crystal	functional	remark	static relative permittivity εr
amorphous Sb42Ge24Se34	r²SCAN	a learned potential made the glass	26.1